With r²SCAN shifted to the HSE06 gap, we obtain for ordered CaSe0.2S0.8 in #12 an onset of direct absorption at 1 per μm of 4.10 eV, a computed onset above band gap of 0.87 eV, an onset of direct absorption at 10 per μm of 4.24 eV, a direct absorption at 589 nm of 0.00 per μm and an efficiency of an ideal solar cell 0.5 μm thick by direct absorption of 0.1 %. With DFT (r2SCAN), we obtain for SnAu3Ca4 in #25 an absorption of a small sphere in water (400 to 700 nm) of 30 μm²/μm³ and an absorption of a small sphere in water (700 to 1350 nm) of 7.6 μm²/μm³.